## CdVO3Cl in Pnma
r²SCAN results
strongest infrared line: 480 cm-1
strongest infrared line's intensity: 1281 km/mol
total infrared intensity: 4865 km/mol
highest polar longitudinal frequency: 1055 cm-1